1. SrCd2Br6 (space group R-3): vdW-DF3-opt2 magnetization M 0.00 Bohr magnetons per atom
2. LiLa$_{2}$Os (space group Fm$\bar{3}$m, no. 225): r²SCAN+rVV10 calculated density 8.37 g cm⁻³, decomposition energy ΔE$_{d}$ (compound minus competing phases) 93 meV/atom, cohesive energy 4.69 eV atom⁻¹, DOS at E$_{F}$ 0.59 per eV per atom
3. Pt/Os(0001) at 300 °C and 100 Pa: PBE min. ΔE$_{ex}$ with the 2nd layer 0.94 eV, energy barrier for O + H 0.79 eV, activation energy for OH + H 0.36 eV
4. La$_{3}$Mg$_{3}$Ni$_{2}$Au (space group Pnma, no. 62), (001) surface, spin-paired calculation: r²SCAN γ$_{surf}$ 0.97 J/m2